Simulation summary

Formula & Symmetry & Case & Functional & Atomization energy per atom [eV/atom] & measured \\
\hline
barium boride & Pm$\bar{3}$m, #221 & - & DFT (r2SCAN) & 6.10 & - \\
BaPd(IO$_3$)$_4$ & P1, #1 & - & DFT (r2SCAN) & 3.24 & - \\
galena (lead sulphide) & - & geometry: r2SCAN-rVV10 & RPA & 3.51 & cohesive energy = 570 kJ/mol (heats of formation) \\
FeGe(OH)6 & P1 & - & DFT (r2SCAN) & 4.09 & - \\
beryllium hexaaluminate & P2$_1$/c, #14 & - & r²SCAN+rVV10 & 6.55 & - \\
rutile-type manganese difluoride & - & - & DFT (r2SCAN) & 4.54 & cohesive energy = 294 kcal/mol (total bonding energy per mole of formula units) \\
orthorhombic zinc silicon nitride & - & - & DFT (r2SCAN) & 4.88 & - \\
NbNi3 & Pmmn & on the r2SCAN structure & RPA & 5.20 & - \\
A15 Ti$_3$Ir & - & - & r²SCAN+rVV10 & 6.19 & - \\
xenotime-type lutetium orthophosphate & - & - & DFT (r2SCAN) & 6.44 & - \\
RbOs$_2$O$_6$ & Fd$\bar{3}$m, #227 & - & DFT (r2SCAN) & 5.09 & - \\
gadolinium manganite & Pnma, #62 & - & DFT (r2SCAN) & 6.13 & - \\